Compound  Space group  Case  Functional  Remark  Result
Pb5ZnS5Te  Cm, monoclinic  -  r²SCAN  -  hole mass (harmonic mean over directions) 0.349 m_e
LiAg3TiSe2S2  Cmm2, orthorhombic  -  PBEsol  -  hole mass (harmonic mean over directions) 0.577 m_e; shear modulus (Hill average) 14.10 GPa; Young's modulus (Hill average) 37.52 GPa; highest zone-centre vibration of the computed cell 360.3 cm⁻¹; Poisson's ratio (Hill average) 0.330; longitudinal speed of sound in a polycrystal 3.409 km/s
InGa4P5  Imm2  -  r2SCAN+D3(BJ)-ATM  -  hole mass (harmonic mean over directions) 0.261 m_e
CASN (CaAlSiN3)  P21, monoclinic  -  r2SCAN+rVV10  -  hole mass (harmonic mean over directions) 1.695 m_e
Mg2GeSiN4  I-4, tetragonal  -  r²SCAN  doubtful  hole mass (harmonic mean over directions) 1.417 m_e
YTlGeI6  P312, trigonal  -  mBEEF  -  hole mass (harmonic mean over directions) 2.521 m_e
YCd2SbO6  R3, rhombohedral  -  PBEsol  -  hole mass (harmonic mean over directions) 2.817 m_e; shear modulus (Hill average) 65.14 GPa; Young's modulus (Hill average) 171.4 GPa; elastic constant C11 270.9 GPa; elastic constant C12 135.6 GPa
Ca2PI  R3m, rhombohedral  -  r²SCAN  -  hole mass (harmonic mean over directions) 1.075 m_e
Al4GaP4As  Imm2  -  r²SCAN  -  hole mass (harmonic mean over directions) 0.320 m_e
Mg4S2SeTe  C2/m, monoclinic  -  r²SCAN  doubtful  hole mass (harmonic mean over directions) 0.383 m_e
Al2BPAs2  P3m1, trigonal  -  rSCAN  -  hole mass (harmonic mean over directions) 0.262 m_e
Ge2PtSe2S4  Cm, monoclinic  -  LDA  -  hole mass (harmonic mean over directions) 0.546 m_e
BeCdZn2Te4  P-4m2, tetragonal  -  mBJ  -  hole mass (harmonic mean over directions) 0.349 m_e
In3SiCN3  Pm, monoclinic  -  BLYP  -  hole mass (harmonic mean over directions) 0.337 m_e
Sc4Se4TeS  C2/m, monoclinic  -  r2SCAN+rVV10  -  hole mass (harmonic mean over directions) 0.341 m_e
Cs2SrZnBr6  Fm-3m, cubic  -  r2SCAN+rVV10  doubtful  hole mass (harmonic mean over directions) 1.305 m_e
Cu2CdGeS3Te  Cm, monoclinic  -  HSE06  -  hole mass (harmonic mean over directions) 0.379 m_e
HgZn3Te2S2  Cm, monoclinic  -  AM05  doubtful: the gap is so narrow that the bands may be inverted  hole mass (harmonic mean over directions) 0.188 m_e
Ba2Sr2O3  Cmm2, orthorhombic  -  PBEsol  doubtful: the gap is so narrow that the bands may be inverted  hole mass (harmonic mean over directions) 0.773 m_e
Cs2Y2CaMgSe6  Amm2, orthorhombic  -  PBEsol  -  hole mass (harmonic mean over directions) 1.433 m_e; shear modulus (Hill average) 12.30 GPa; Young's modulus (Hill average) 30.91 GPa; Poisson's ratio (Hill average) 0.257; longitudinal speed of sound in a polycrystal 2.970 km/s
InSiS3  C2/m, monoclinic  -  LMBJ  -  hole mass (harmonic mean over directions) 1.387 m_e
KTlH2I4  I422  -  LDA  -  hole mass (harmonic mean over directions) 0.594 m_e
AgCdAlS3  Cm, monoclinic  -  r2SCAN+SOC  doubtful  hole mass (harmonic mean over directions) 1.200 m_e
ScGaCu2O4  P-3m1  1 + 1 superlattice  MS0  doubtful  hole mass (harmonic mean over directions) 3.171 m_e